Calculated properties

rhombohedral SnNi5 (R32), neutral Ni vacancy (next to 9 Ni and 3 Sn), 24-site supercell | PBEsol+DMFT | maximum long-time d-shell magnetic moment in the paramagnetic phase: 0.225 μB | max. instantaneous d moment: 1.015 μB
tetragonal Sn2Fe (I4/mcm), Ti on the Fe site, substituted fraction x = 1/8 | PBEsol (remark: not the ground state) | energy of substitution: -0.6 eV
Sr7In3O2 (P2/m), Zn substituting for In (next to 2 In and 10 Sr), 1 in 6 | PET-MAD-S 1.6 (machine-learned potential) | energy of substitution: 1.1 eV
trigonal Sn2GaTi6 (P31m), neutral H at an interstitial site, 27-site supercell | PBEsol | largest displacement of a host atom: 0.078 angstrom
orthorhombic Pd2MgAs (001) surface (Pnma), t_film = 14.0 Å | HSEsol (remark: doubtful: it includes the strain energy of another functional's geometry) | surface energy γ: 1.2 J/m^2
orthorhombic CuAgCs2Br3Cl3 (Fmm2) | r2SCAN | strong-absorption onset (α = 10 μm⁻¹): 0.249 eV | reflectivity R(λ = 589 nm): 13.13 % | n at 589 nm: 1.384 | k at 589 nm: 0.830 | n at 193 nm: 2.044 | k at 193 nm: 0.341
cubic Mn3Ge (311) surface (Pm-3m), t_film = 5.4 Å | optPBE-vdW (remark: doubtful) | E_vac − EF: 4.4 eV
tetragonal ordered Zr0.2Ti0.8 (100) surface (I4/m), t_film = 13.1 Å | optB88-vdW | mean density of states in a window of roughly ±0.2 eV centred on EF: 1.522 states/eV per atom
SrAg2S2 (I41/amd), neutral Ag vacancy, 30-atom cell, from the pure elements | PBEsol | defect formation enthalpy ΔHf: 1.0 eV
tetragonal InNiY2 (110) surface (P4/mmm), t_film = 7.2 Å | r2SCAN | calculated E_gap: 0.0 eV
orthorhombic Pd3HfSc2Ge3 (Amm2), neutral Ge-on-Sc antisite defect, 36-atom supercell, referenced to the pure elements | vdW-DF3-opt2 (remark: doubtful: it includes the strain energy of another functional's geometry) | defect formation enthalpy ΔHf: 3.2 eV
tetragonal Cu2AuPd5 (I4/mmm), Cd on the Cu site, 12.5% Cd doping | r2SCAN | mean density of states in a window of roughly ±0.4 eV centred on EF: 0.794 states/eV per atom
triclinic MnMg2I3Br3 (P1) | DD-RSH-CAM | maximum local spin moment: 4.753 μB
tetragonal Bi2YbO4Cl (P4/mmm), neutral Cl self-interstitial, 32-atom supercell, referenced to the pure elements | optPBE-vdW | defect formation enthalpy ΔHf: 1.5 eV
orthorhombic ordered Mg0.5Cd0.5S0.75Te0.25 (Cmmm), neutral S vacancy (next to 4 Cd and 2 Mg), 32-site supercell | HSE06 (remark: doubtful: the average over energy may be far from the value at the Fermi level itself, and can even change the other way) | mean density of states in a window of roughly ±0.4 eV centred on EF: 0.012 states/eV per atom
cubic CuMoTiZr (F-43m), Mn on the Ti site, substituted fraction x = 1/8 | optB86b-vdW (remark: doubtful: it includes the strain energy of another functional's geometry) | energy of substitution: 1.1 eV